Calculated properties

Formula, Symmetry, Functional, Remark, Energy of mixing from PtS and PtSe in the P42/mmc structure [meV/atom]
ordered PtSe0.5S0.5, Fmmm, PET-OMAD-S (machine-learned potential), doubtful: the cell and its end members may not have kept one structure, 20.23
Pt4Se3S, I-42m, PET-OMAD-S (machine-learned potential), doubtful: the cell and its end members may not have kept one structure, 12.43
Pt4SeS3, I-42m, DFT (LDA), doubtful: the cell and its end members may not have kept one structure, 16.22